DFT results

NiSi2 in No. 225, W randomly substituted for Ni, 5.8 per 100 lattice sites, or 17% of the Ni sites by GGA-PBEsol → shortest W–W distance 3.21 Å, smallest separation between any tungsten atom and its nearest nickel neighbour 3.12 Å, smallest separation between any tungsten atom and its nearest silicon neighbour 2.39 Å, shortest Ni–Ni distance 3.49 Å, smallest separation between any nickel atom and its nearest silicon neighbour 2.16 Å, shortest Si–Si distance 2.31 Å